DFT results

Calculations on nitrogen substituting for oxygen neighboring an oxygen monovacancy in bixbyite yttria (lowest-energy structure on the migration pathway) with HSE06 hybrid DFT (remark: a rival form or path lies close; not checked against measurements) yield a ΔV_rel (q = -1, EF = EV) of 5.4 Å^3 and a charge-state -1 relaxation volume, Fermi level pinned to the conduction band edge of 0.8 Å^3.

With LAK on r2SCAN geometries, we obtain for MgZnO₂ (Pmc21) with 6.25% of the Mg sites occupied by Sb (1.3×10²¹ cm⁻³) (ordered alloy host, neutral dopants in a periodic supercell, lattice fixed at undoped r2SCAN values, Cs site, without spin-orbit coupling) (remark: the same calculation in HSE06 missed its lab check; another form is close in energy, and other methods may prefer it) a calculated Δ(EC − EV) on doping for the host-like band edges of 0.334 eV.

With harmonic transition-state theory on r2SCAN+rVV10//rev-vdW-DF2, we obtain for the reaction SiH₂Cl₂* → SiHCl₂* + H* on Si-terminated PtSi(011) (axes b < a < c) precovered with 17.7 Pt per nm² (1.58 nm² surface supercell) (remark: the same calculation in rev-vdW-DF2 missed its lab check on clean surfaces' barriers; an adsorbed state may be short-lived) a log₁₀(k_−1/s⁻¹), reverse step, per site with θ = 1 for each reacting adsorbate, T = 300 °C of 0.8.

With HSE06 on r2SCAN geometries, we obtain for an O atom (bonded to 4 In; 3.98 Å from the defect) at interstitial H (charge -1; as a hydroxyl; nearest metals In at 2.5 Å, In at 2.7 Å, In at 2.7 Å, In at 2.7 Å and In at 2.8 Å) in amorphous In-Ga oxide (In:Ga = 2:1) (remark: such values missed their lab check; a learned potential made the glass; metals trap two of the electrons, and in HSE06 such forms are almost never as stable as charge +1; includes a lasting rearrangement of the glass) a ¹⁷O C_Q of 2.24 MHz.